Simulation summary

MACE-MPA-0 (machine-learned potential) run on ZrHfMo (No. 107) (remark: without LO-TO splitting) finished: highest phonon wavenumber at q = 0 (without LO–TO splitting) = 146 cm⁻¹
PBEsol run on CaCo2O6 (No. 162), using the CaIr2O6 cell parameters (remark: without LO-TO splitting) finished: highest phonon wavenumber at q = 0 (without LO–TO splitting) = 604 cm⁻¹
r²SCAN run on PbCrF6 (No. 148) (remark: doubtful: the cell isn't fully relaxed; without LO-TO splitting) finished: highest phonon wavenumber at q = 0 (without LO–TO splitting) = 581 cm⁻¹
PET-OMAD-S (machine-learned potential) run on Ga3AlSb2P2 (Cmm2) (remark: without LO-TO splitting) finished: highest phonon wavenumber at q = 0 (without LO–TO splitting) = 386 cm⁻¹
PBEsol run on Sn4MgS5 (No. 166), using the Pb4MgS5 cell parameters (remark: without LO-TO splitting) finished: highest phonon wavenumber at q = 0 (without LO–TO splitting) = 253 cm⁻¹
r²SCAN run on BeScAlSe4 (No. 82), using the BeGaAlSe4 cell parameters (remark: without LO-TO splitting) finished: highest phonon wavenumber at q = 0 (without LO–TO splitting) = 483 cm⁻¹
PBEsol run on BaSrCuZn (R3m) (remark: without LO-TO splitting) finished: highest phonon wavenumber at q = 0 (without LO–TO splitting) = 164 cm⁻¹
r²SCAN run on Cu4Sn (No. 87) (remark: without LO-TO splitting) finished: highest phonon wavenumber at q = 0 (without LO–TO splitting) = 201 cm⁻¹